At the r²SCAN level, N at the C position in CHf2Sb (space group R-3m, rhombohedral) (1-in-7 replacement) shows a density of states within about 0.4 eV of the Fermi level of 0.482 states/eV per atom.

At the GGA-PBEsol level, W at the Zr position in Bi2FeSc3Zr3 (space group P-62m, hexagonal) (11.1% W doping) shows a density of states within about 0.4 eV of the Fermi level of 1.057 states/eV per atom.

At the r²SCAN level, La7Ni16 (space group Fmm2, orthorhombic) shows a density of states within about 0.4 eV of the Fermi level of 0.622 states/eV per atom.

At the BLYP level, FeSiY (space group P4/nmm, tetragonal) shows a density of states within about 0.4 eV of the Fermi level of 0.857 states/eV per atom.

At the OFR2 level, WTi7Si5Ge3 (space group Pm) shows a density of states within about 0.4 eV of the Fermi level of 0.592 states/eV per atom.

According to HSE, vanadium at the Ti position in Sn3SrTi (space group P63/mmc, hexagonal) (1-in-6 replacement) has a density of states within about 0.4 eV of the Fermi level of 0.385 states/eV per atom.

At the HSE level, Nb2Cu3Al (space group P63/mmc) shows a density of states within about 0.4 eV of the Fermi level of 0.545 states/eV per atom, a spin polarisation near the Fermi level of -48.04 % and a largest spin moment on one atom of 0.717 μB.

According to OFR2, CaCuO2 (space group P4/mmm, tetragonal) has a density of states within about 0.4 eV of the Fermi level of 0.178 states/eV per atom.

At the WC level, a neutral Bi vacancy in Y3As2Bi (space group P-3m1) (24-atom cell) shows a density of states within about 0.4 eV of the Fermi level of 0.338 states/eV per atom.

At the MS-PBEl level, Ca5Pd2 (space group P-1, triclinic) shows a density of states within about 0.4 eV of the Fermi level of 0.577 states/eV per atom.

At the GGA-PBEsol level, Ni5Pt3Si4 (space group I-42m, tetragonal) shows a density of states within about 0.4 eV of the Fermi level of 0.428 states/eV per atom, a shear modulus (Hill average) of 49.35 GPa, a Young's modulus (Hill average) of 136.9 GPa, a highest zone-centre vibration of the computed cell of 426.9 cm⁻¹, an energy of mixing from Pt2Si and Ni2Si in the I4/mmm structure of -22.85 meV/atom and a Poisson's ratio (Hill average) of 0.387.

At the HSEsol level, a neutral Ni-on-Co antisite in CoNi2Cu5 (space group Pm) (32-atom cell) shows a density of states within about 0.4 eV of the Fermi level of 0.255 states/eV per atom, a spin polarisation near the Fermi level of -16.23 %, a net spin moment of the cell of 13.17 μB and a largest spin moment on one atom of 2.199 μB.

At the r2SCAN+rVV10 level, Ni at the Pt position in In4MgPt (space group I4/mcm, tetragonal) (1-in-4 replacement) shows a density of states within about 0.4 eV of the Fermi level of 0.368 states/eV per atom.

According to LDA, diiron silicide (space group P-3m1, trigonal) has a density of states within about 0.4 eV of the Fermi level of 0.801 states/eV per atom, a spin polarisation near the Fermi level of 7.47 % and a largest spin moment on one atom of 2.377 μB.

At the optB88-vdW level, a neutral Ba-on-Ca antisite in Ba5Ca (space group Amm2) (36-atom cell) shows a density of states within about 0.4 eV of the Fermi level of 1.567 states/eV per atom.

According to HSEsol, a neutral Al vacancy (site 2 of 6) in Ti4NiAgAl6 (space group Imm2) (24-atom cell) has a density of states within about 0.4 eV of the Fermi level of 0.408 states/eV per atom, a spin polarisation near the Fermi level of -4.08 %, a net spin moment of the cell of 4.776 μB and a largest spin moment on one atom of 0.895 μB.